Simulation summary

Crystal & Symmetry & System & Theory & Remark & Result \\
\hline
bare wurtzite ZnO(10-10) & - & ordered monolayer of the amine C4H11N (R-NH2 → RNH2*, R = butyl), 3.98 molecules per nm², 2 per cell & rev-vdW-DF2 & this kind of calculation missed its lab check; such changes were mostly too negative & change in work function on coating (the step in the vacuum level, with no band bending) -2.46 eV \\
low-cristobalite SiO₂ (101) facet terminated by single silanols at 4.9/nm² & - & Si atom (in C6H18Cl2GeSbSi2; bonded to 3 C and Sb; one of 2 alike) of the adsorbed product of the step O-GeCl3* + Sb(SiMe3)3 → O-GeCl2(Sb(SiMe3)2)* + SiMe3Cl (earlier: GeCl4 binds at O-H and loses Cl as HCl), areal coverage of 0.61 per square nanometer & r2SCAN ΔSCF on r2SCAN+rVV10 geometries & not checked against measurements; the product may have lower forms; less sure, as electrons probably drifted into a level that the hole pulls down & core-level Si 2p3/2 binding-energy shift (relative to Si bonded to 3 C and Sb in gaseous Sb(SiMe3)3) 0.31 eV; final-state (screening) part of the Si 2p3/2 shift (relative to Si bonded to 3 C and Sb in gaseous Sb(SiMe3)3) -0.51 eV \\
OH on CH₃C-precovered Ir(111) (5.8 CH₃C/nm²) & - & surface cell area 1.03 nm² & rev-vdW-DF2 & this method missed its lab check on clean surfaces & formation energy (against H2O(g) and H2(g)) 0.21 eV; change in adsorption energy from the clean surface (positive if weaker) 0.01 eV \\
cuprite (Cu₂O) & - & V_O-Hᵢ associate, minimum-energy configuration at every charge state & r2SCAN meta-GGA & not checked against measurements & lowest principal value of the elastic dipole (positive if it expands the crystal) (charge -1, Fermi level at the valence band top) -15.5 eV; middle principal value of the elastic dipole (positive if it expands the crystal) (charge -1, Fermi level at the valence band top) -13.9 eV; highest principal value of the elastic dipole (positive if it expands the crystal) (charge -1, Fermi level at the valence band top) -13.1 eV \\
clean (100) facet of MgO & - & etch step SOCl2(g) → Cl (on 1 Mg) + SOCl (on 2 Mg and 1 O), with the surface's Mg-O parted (SOCl2 breaking its S-Cl bond), 1.41 nm² surface cell & transition-state theory on r2SCAN+rVV10 & not checked against measurements; a lower path may exist & log10 of the rate of crossing the barrier in s⁻¹ (from the gas at 1 Torr, per free site, 250 °C) 0.5; log10 of the rate of crossing the barrier in s⁻¹ (from the gas at 1 Torr, per free site, 600 °C) 0.6; log10 of the rate constant of crossing the barrier in s⁻¹ (from the adsorbed state, 25 °C) 0.2; log10 of the rate constant of crossing the barrier in s⁻¹ (from the adsorbed state, 250 °C) 5.4; log10 of the rate constant of crossing the barrier in s⁻¹ (from the adsorbed state, 600 °C) 8.1 \\
monoclinic HfO₂ & - & C_O-W_Hf associate, minimum-energy configuration at every charge state & HSE06 hybrid DFT & not checked against measurements & relaxation volume (charge 0) -0.6 Å³; slope of the formation energy with tensile biaxial strain in the (001) plane (charge 0) 23 meV/%; slope of the formation energy with tensile strain under uniaxial stress along [100] (charge 0) 10 meV/% \\
Ag & Fm-3m & free-standing 1.19 nm thick (111) film, 5 atomic layers, with 6.9 N atoms/nm² adsorbed in an ordered layer on the top face & r2SCAN meta-GGA & this method missed its lab check on elements' work functions; magnetic here, unlike the bulk, perhaps spuriously; the adsorbed layer is unstable against desorbing as molecules & work function (mean of the top and bottom faces) 5.29 eV \\
adsorbate-free Al(111) surface & - & ordered monolayer of the sulfonic acid C12H26O3S (R-SO3H → RSO3* + ½ H2, R = dodecyl), surface density 4.15 molecules per nm², 2 in each cell & rev-vdW-DF2 & this kind of calculation missed its lab check; such tilts were far too large & mean tilt of the tails from the surface normal 42 degrees \\
a-GaZnO (Ga:Zn = 1:1) & - & Zn atom (bonded to 4 O; 3.38 Å from the defect) at an O vacancy holding two H (charge +2; as one H on metal and a hydroxyl; the missing O was bonded to 2 Ga and 1 Zn; nearest metals Ga at 1.8 Å, Zn at 2.2 Å, Ga at 2.9 Å, Zn at 3.1 Å and Ga at 3.2 Å) & HSE06 on r2SCAN geometries & such values missed their lab check; a learned potential made the glass & quadrupole coupling C_Q of ⁶⁷Zn -14.2 MHz \\
Si-N bond scission by aqueous H₃PO₄ in Si(NH₂)₂(OH)-NHSiH₃ (a model cluster for Si3N4) & - & associative attack at 1 molar etchant, with 6 more water molecules included explicitly & PBE0-D3(BJ)/SMD//B3LYP-D4 & this method missed its lab check; probably overstates the barrier, as another protonated group would leave first; another path, with a much lower barrier, may be taken instead; ωB97M-V's Si-N barriers are far below those from measured etch rates & Gibbs energy barrier at 25 °C (largest rise from the reactants or any minimum reached first) 48.2 kJ/mol; log10 of the Eyring rate per bond in s⁻¹ (25 °C, 1 mol/L of etchant) 4.4 \\
a-InGaO (In:Ga = 1:2) & - & Ga atom (bonded to 4 O at 1.80 to 1.89 Å), pristine, quenched model 4 & r2SCAN with semicore states & such values missed their lab check; a learned potential made the glass; the sign means little, as η is near 1 & quadrupole coupling C_Q of ⁷¹Ga 20.9 MHz \\
In-Ga-Zn oxide (amorphous, 5:1:6 metal atomic ratio) & - & O atom (bonded to 2 Ga and 1 Zn at 1.81 to 1.95 Å), pristine, quenched model 7 & LAK on r2SCAN geometries & such values missed their lab check; a learned potential made the glass & quadrupole coupling C_Q of ¹⁷O 4.99 MHz \\
TS of H₃O⁺-assisted aqueous acid hydrolysis of the Si–Ge bond in the SiH(GeH₃)₂–GeH₃ cluster model of SiGe & - & 3 further explicit waters, etchant at 1 mol/L, direct path with no adduct; at this point: Si-O forms, Si-Ge breaks and 2 H transfers & ωB97M-V/SMD//B3LYP-D4 & - & Si-Ge Wiberg bond order (bond to the leaving group) 0.20; intrinsic atomic orbital charge on the central Si 0.61 e; intrinsic atomic orbital charge on the leaving Ge -0.29 e; Si-O Wiberg bond order (forming bond) 0.55 \\
single adsorbed cobalt atom on (111)-oriented platinum strained 1.5% in biaxial tension & - & - & GGA-PBEsol & not checked against measurements & hopping diffusion barrier in the easiest direction 0.273 eV \\
hydrogenated amorphous silicon carbide (SiC:H) with 42% H (modelled as Si40C44H60) & - & reaction Si-C + H2S → Si-SH + H-C of one molecule with one Si-C bond, at one 1.88 Å bond picked as typical, with the attacked Si bonded to 4 C, and the leaving C to 2 H and 2 Si at angles of 107°, 108° and 111° to the bond & rev-vdW-DF2 on r2SCAN+rVV10 geometries & not checked against measurements; the glass is a bond-switching model & energy of the molecule beside the bond before it reacts (relative to the free gas and the empty glass) -0.21 eV \\
a-InGaZnO₄ cooled at a rate of 3 × 10¹² K/s & - & O atom (bonded to 2 In and 1 Zn; to 3 In without the defect; 2.07 Å from the defect) at an O vacancy (charge +2; the missing O was bonded to 2 In, 1 Ga and 1 Zn; nearest metals Zn at 2.3 Å, Ga at 2.3 Å, In at 2.4 Å, In at 2.4 Å and Zn at 3.7 Å) & LAK on r2SCAN geometries & such values missed their lab check; a learned potential made the glass & quadrupole coupling C_Q of ¹⁷O 4.35 MHz \\